DFT results

crystal; symmetry; system; functional; remark; result; observed
LiZrNiIn; F-43m; -; DD-r2SCANH; -; "computed largest energy gap near the Fermi level 0.885 eV; computed E_LUMO − E_HOMO 0.885 eV"; -
Ca2Mn2O2SSe; P1; Al-on-Mn substitution (Al(Mn)) (9-fold site), 1 in 8; PBEsol+DMFT; -; "maximum long-time d-shell magnetic moment in the paramagnetic phase 4.793 Bohr magnetons; largest instantaneous d-electron local moment 4.815 Bohr magnetons"; -
NbS2; P-6m2; -; PET-OMat-S (machine-learned potential); doubtful: it includes the strain energy of another functional's geometry; formation energy per atom -1.02 eV/atom; NbS2 (phase not stated): formation enthalpy = -356 kJ/mol (298.15 K)
AlAs6Ga3In2; Pmm2; Se-on-As substitution (Se(As)) (site 4 of 4), 1 in 12; HSE06; -; "computed largest energy gap near the Fermi level 0.658 eV; computed E_LUMO − E_HOMO 0.000 eV"; -
Pt5Au; P4/mmm; Ni substituting for Pt (site 3 of 3), 5% Ni; r2SCAN; doubtful; D(E) averaged from about 0.4 eV below to about 0.4 eV above EF 1.193 states/eV per atom; -
Cd3HgSe4(010) surface; Pmn2_1; 14.9 Å film; r2SCAN; -; E_vac − E_VBM 5.88 eV; -
NaP2S6Sc; Fdd2; -; HSE06; -; "computed largest energy gap near the Fermi level 3.836 eV; computed E_LUMO − E_HOMO 3.836 eV"; -
Ag3InZn3; P6_3/m; neutral In-on-Zn antisite defect (In(Zn)), 28-atom cell; SG4; -; D(E) averaged from about 0.4 eV below to about 0.4 eV above EF 0.231 states/eV per atom; -
MgRbSb; P4/nmm; -; PET-OMAD-S (machine-learned potential); -; bulk modulus B 21 GPa; -
F2O6P2Te; P-3; two-dimensional crystal, 1 layer; N12-SX; -; E_vac − E_VBM 8.24 eV; -
F4K2Zn; I4/mmm; Cl-on-F substitution (Cl(F)) (6-fold site), 1 in 20; r2SCANh; -; "computed largest energy gap near the Fermi level 6.015 eV; computed E_LUMO − E_HOMO 6.015 eV"; -
PtSe3TaTe; Cm; two-dimensional crystal, 4 layers; LDA; doubtful; WF 4.59 eV; -
As3Ga5Sb2; Cm; Ge-on-Sb substitution (Ge(Sb)), 1 in 6; HSE06; doubtful: it includes the strain energy of another functional's geometry; substitution energy 0.87 eV; -
Zn2HgIn3P3S3; Cm; -; WC; doubtful: it includes the strain energy of another functional's geometry; formation energy per atom -0.45 eV/atom; -
AlNbNi2(110) surface; P4/mmm; 17.6 Å film; optB88-vdW; -; D(E) averaged from about 0.2 eV below to about 0.2 eV above EF 0.670 states/eV per atom; -
MoO12Re3; Pmmm; Ta-on-Re substitution (Ta(Re)) (site 1 of 2), 1 in 6; PET-MAD-S 1.6 (machine-learned potential); -; substitution energy -3.76 eV; -
Y3NiGa3Si2; P-62m; -; PET-OMat-S (machine-learned potential); -; average volume per atom 18.9 Å3/atom; -
CaGaPdSr; Amm2; -; LDA; -; "D(E) averaged from about 0.2 eV below to about 0.2 eV above EF 0.638 states/eV per atom; mean Fermi speed 4.332 10⁵ m/s"; -
CSe5Y6(010) surface; C2/m; 11.9 Å film; PBEsol; -; D(E) averaged from about 0.2 eV below to about 0.2 eV above EF 0.607 states/eV per atom; -
Ba2ScPd4Sn3; P-4m2; neutral Pd vacancy (site 3 of 3), 30-atom cell, from the pure elements; PET-OMat-S (machine-learned potential); -; formation energy E_f 1.67 eV; -
Ir5Ta(010) surface; Cmmm; 11.6 Å film; PBEsol; -; surface energy σ 3.04 J m⁻²; -
CsCl-type FeSi; -; Mo-on-Fe substitution (Mo(Fe)), 1 in 16; PBEsol; -; substitution energy 1.69 eV; -
BaAg2; P6/mmm; (11-20) surface, 14.4 Å film; mBEEF; -; WF 2.94 eV; -
Ni9Ti2Y; R-3m; -; N12; -; average volume per atom 12.5 Å3/atom; -